PET-MAD-S 1.6 (machine-learned potential) run on HfZrVN3 (P3m1), +6.75% shear strain between [11-20] and [0001] finished: energy relative to the unstrained cell = 27.52 meV/atom, shear stress = 12.06 GPa
PET-MAD-S 1.6 (machine-learned potential) run on rhombohedral Nb5C2N3 (R-3m, #166), +1% (10-10) biaxial strain, out-of-plane dimension fixed finished: energy relative to the unstrained cell = 4.226 meV/atom, mean in-plane stress, positive in tension = 6.058 GPa
PET-OMat-S+D3(BJ) (machine-learned potential) run on cubic Ba2SnTiO6 (Fm-3m, #225), (001) biaxial strain, ε = -2% finished: energy relative to the unstrained cell = 10.89 meV/atom, mean in-plane stress, positive in tension = -6.708 GPa
LDA run on lanthanum dititanate pyrochlore, uniaxial strain ∥ [110]: +1% finished: energy relative to the unstrained cell = 1.009 meV/atom, uniaxial stress, positive in tension = 2.571 GPa
CHGNet 0.3.0+D3(BJ) (machine-learned potential) run on orthorhombic tritantalum pentanitride (Cmcm, #63), -3.6% (001) biaxial strain, out-of-plane dimension fixed finished: energy relative to the unstrained cell = 67.54 meV/atom, mean in-plane stress, positive in tension = -26.75 GPa
rigid-ion Morse (force field) run on Ba2ZrTiO6 (P4/mmm), -1% uniaxial strain along [001] finished: energy relative to the unstrained cell = 1.124 meV/atom, uniaxial stress, positive in tension = -2.636 GPa
revPBE run on rocksalt stannous telluride (Fm-3m, #225), (110) biaxial strain, ε = +1% finished: energy relative to the unstrained cell = 1.623 meV/atom, mean in-plane stress, positive in tension = 0.765 GPa
MACE-MPA-0 (machine-learned potential) run on orthorhombic Fe3Ni3O8 (Imm2, #44), uniaxial strain ∥ [001]: -0.8% finished: energy relative to the unstrained cell = 0.289 meV/atom, uniaxial stress, positive in tension = -1.043 GPa
PET-OMat-S (machine-learned potential) run on zincblende aluminum monophosphide, under +2.25% shear between [110] and [001] finished: energy relative to the unstrained cell = 2.142 meV/atom, shear stress = 1.411 GPa
PBE run on cubic TiPtSi (F-43m, #216), uniaxial strain ∥ [001]: +1% finished: energy relative to the unstrained cell = 0.610 meV/atom, uniaxial stress, positive in tension = 1.228 GPa
PET-MAD-S 1.6 (machine-learned potential) run on trigonal CsRbSnF6 (P3m1, #156), +2% (10-10) biaxial strain, out-of-plane dimension fixed finished: energy relative to the unstrained cell = 2.479 meV/atom, mean in-plane stress, positive in tension = 1.038 GPa
PBE run on hexagonal CaPt2Al9 (P6/mmm, #191), (0001) biaxial strain, ε = +1% finished: energy relative to the unstrained cell = 2.303 meV/atom, mean in-plane stress, positive in tension = 1.959 GPa
LDA run on stannic sulfide, free-standing 2D crystal, ε_biax = +0.75% in plane finished: energy relative to the unstrained cell = 1.143 meV/atom, mean in-plane stress, positive in tension = 0.703 N/m
SevenNet-l3i5 (machine-learned potential) run on tetragonal NaLi2F3 (I4/mmm, #139), [001] axis strained by +2%, remaining dimensions unchanged finished: energy relative to the unstrained cell = 1.168 meV/atom, uniaxial stress, positive in tension = 1.738 GPa
PBEsol run on orthorhombic Sr2HfTiO6 (Amm2, #38), -2.4% (001) biaxial strain, out-of-plane dimension fixed finished: energy relative to the unstrained cell = 20.46 meV/atom, mean in-plane stress, positive in tension = -10.76 GPa
PBE run on rhombohedral Pb4S3Se (R-3m, #166), uniaxial strain ∥ [0001]: -2.4% finished: energy relative to the unstrained cell = 2.537 meV/atom, uniaxial stress, positive in tension = -1.187 GPa
MACE-MPA-0 (machine-learned potential) run on hexagonal Co2PBr (P-6m2, #187), -1.5% (0001) biaxial strain, out-of-plane dimension fixed finished: energy relative to the unstrained cell = 3.383 meV/atom, mean in-plane stress, positive in tension = -2.385 GPa
MACE-MPA-0 (machine-learned potential) run on tetragonal SrMnCoAs2 (I-4m2, #119), (001) biaxial strain, ε = +1.6% finished: energy relative to the unstrained cell = 2.479 meV/atom, mean in-plane stress, positive in tension = 1.314 GPa
PET-OMat-S+D3(BJ) (machine-learned potential) run on orthorhombic Cd3SeTe2 (Imm2, #44), (001) biaxial strain, ε = +1.5% finished: energy relative to the unstrained cell = 1.650 meV/atom, mean in-plane stress, positive in tension = 0.540 GPa
PET-OMAD-S (machine-learned potential) run on monoclinic TaNb2N3 (Cm, #8), (001) biaxial strain, ε = -1.5% finished: energy relative to the unstrained cell = 9.618 meV/atom, mean in-plane stress, positive in tension = -9.881 GPa
PET-MAD-S 1.6 (machine-learned potential) run on tungsten(IV) sulfide, free-standing 2D crystal, ε_biax = +2% in plane finished: energy relative to the unstrained cell = 14.78 meV/atom, mean in-plane stress, positive in tension = 3.889 N/m
PET-OMat-S (machine-learned potential) run on monoclinic sodium ferrite (C2/m, #12), (001) biaxial strain, ε = -1.5% finished: energy relative to the unstrained cell = 4.858 meV/atom, mean in-plane stress, positive in tension = -4.851 GPa
PBE run on elemental gallium-II (I-43d, #220), uniaxial strain ∥ [110]: +3% (remark: doubtful) finished: energy relative to the unstrained cell = 1.799 meV/atom
PBE+D3(BJ) run on trigonal Hf2ZrSe6 (P-3m1, #164), (0001) biaxial strain, ε = +1.2% finished: energy relative to the unstrained cell = 2.756 meV/atom, mean in-plane stress, positive in tension = 1.563 GPa
PBE run on monoclinic Mg5ZnO6 (P2/m, #10), uniaxial strain ∥ [001]: -1.2% finished: energy relative to the unstrained cell = 1.431 meV/atom, uniaxial stress, positive in tension = -3.673 GPa
PBEsol run on corundum-type diindium trioxide, (0001) biaxial strain, ε = +3.6% finished: energy relative to the unstrained cell = 30.88 meV/atom, mean in-plane stress, positive in tension = 10.27 GPa
PBEsol run on Ge2Si3 (Cm), -1% biaxial strain in the (010) plane finished: energy relative to the unstrained cell = 2.566 meV/atom, mean in-plane stress, positive in tension = -1.924 GPa
PET-MAD-S 1.6 (machine-learned potential) run on cubic Mg2AgCd (Fm-3m, #225), uniaxial strain ∥ [111]: -2% finished: energy relative to the unstrained cell = 3.258 meV/atom, uniaxial stress, positive in tension = -2.827 GPa
MACE-MPA-0 (machine-learned potential) run on tetragonal Li2SrTaNbO7 (I4mm, #107), uniaxial strain ∥ [001]: -3% finished: energy relative to the unstrained cell = 2.958 meV/atom, uniaxial stress, positive in tension = -2.534 GPa
PBEsol run on Ruddlesden-Popper Sr2TiO4 (I4/mmm), +0.75% biaxial strain in the (100) plane finished: energy relative to the unstrained cell = 1.377 meV/atom, mean in-plane stress, positive in tension = 2.140 GPa
r2SCAN run on tetragonal Ga2PAs (P-4m2, #115), (100) biaxial strain, ε = -0.5% finished: energy relative to the unstrained cell = 0.602 meV/atom, mean in-plane stress, positive in tension = -0.905 GPa
MACE-MPA-0 (machine-learned potential) run on tetragonal InAlSb2 (P-4m2, #115), +2% (110) biaxial strain, out-of-plane dimension fixed finished: energy relative to the unstrained cell = 7.816 meV/atom, mean in-plane stress, positive in tension = 1.826 GPa